crystal & symmetry & case & method & remark & result \\
\hline
Ti3Co2Ir3 & No. 189 & - & GGA-PBEsol & doubtful & DOS within ~0.2 eV of EF 0.936 states/eV per atom \\
LaIrZn & No. 187 & +2.4% uniaxial strain along [1-100], other dimensions held & DFT-LDA & - & DOS within ~0.2 eV of EF 0.469 states/eV per atom; average electron speed at the Fermi level 4.213 10⁵ m/s; energy difference ΔE with respect to the unstrained lattice 5.673 meV atom⁻¹; σ_uniaxial (tensile > 0) 3.407 GPa \\
ScZr2N3 & P-3m1 & on the lattice of YZr2N3 & GGA-PBEsol & - & DOS within ~0.2 eV of EF 0.287 states/eV per atom \\
HfZrO & No. 156 & +1.2% shear strain between [0001] and [1-100] & HSE06 hybrid DFT & - & DOS within ~0.2 eV of EF 0.210 states/eV per atom; average electron speed at the Fermi level 7.172 10⁵ m/s \\
W2B3 & Imm2 & - & r2SCAN meta-GGA & - & DOS within ~0.2 eV of EF 0.252 states/eV per atom \\
AlSb & No. 194 & - & DFT-LDA & - & DOS within ~0.2 eV of EF 0.369 states/eV per atom; average electron speed at the Fermi level 7.726 10⁵ m/s \\
ZrTiSi & I4/mmm & - & r2SCAN meta-GGA & - & DOS within ~0.2 eV of EF 0.904 states/eV per atom; Drude ħω_p (rms average over x, y and z) 3.971 eV; in-plane Drude plasma frequency 4.023 eV; Drude plasma energy ħω_p along the c axis 3.865 eV; product of resistivity and electron mean free path, averaged over directions 10.95 10⁻¹⁶ Ω m²; in-plane ρ0 × λ (⊥ c) 10.68 10⁻¹⁶ Ω m² \\
V3Cu4 & P6/mmm & - & DFT-LDA & - & DOS within ~0.2 eV of EF 0.628 states/eV per atom \\